- bare (010) facet of the β polymorph of Ga2O3, ordered monolayer of the amine C12H27N (R-NH2 → RNH2*, R = dodecyl): r2SCAN+rVV10 on rev-vdW-DF2 geometries (remark: not checked against measurements; the uncoated surface has a lower, rebuilt form; a small difference, which magnifies errors; at one density or more, includes a rearrangement of the surface) reaction energy per added molecule (on going from 1.46 to 2.91 per nm², negative if favourable) -2.4 eV, reaction energy per added molecule (on going from 2.91 to 4.37 per nm², negative if favourable) -2.3 eV
- pristine (10-10) face of AlN, ordered monolayer of the alcohol C4H10O (R-OH → RO* + H*, R = butyl, H* on a surface anion): rev-vdW-DF2 (remark: not checked against measurements; a small difference, which magnifies errors) reaction energy per added molecule (on going from 2.59 to 3.24 per nm², negative if favourable) -4.1 eV, reaction energy per added molecule (on going from 3.24 to 4.32 per nm², negative if favourable) -2.7 eV
- clean Pd(111), ordered monolayer of the carboxylic acid C19H38O2 (R-COOH → RCOO* + ½ H2, R = octadecyl): BEEF-vdW on rev-vdW-DF2 geometries (remark: not checked against measurements; r2SCAN+rVV10's magnetism here may be an artefact; a small difference, which magnifies errors) reaction energy per added molecule (on going from 3.81 to 4.36 per nm², negative if favourable) -0.5 eV, reaction energy per added molecule (on going from 4.36 to 5.09 per nm², negative if favourable) 0.7 eV
- clean Al(111), ordered monolayer of the alcohol C12H26O (R-OH → RO* + ½ H2, R = dodecyl): optB88-vdW on rev-vdW-DF2 geometries (remark: not checked against measurements; a thicker slab binds a little more weakly; a small difference, which magnifies errors) reaction energy per added molecule (on going from 3.63 to 4.15 per nm², negative if favourable) -3.3 eV, reaction energy per added molecule (on going from 4.15 to 4.84 per nm², negative if favourable) -1.4 eV